PdTeO3 [P2_1/m, #11], (001) plane strained biaxially by -1% | HSE12 | calculated direct band gap 2.868 eV | median of the optical transition energies 7.716 eV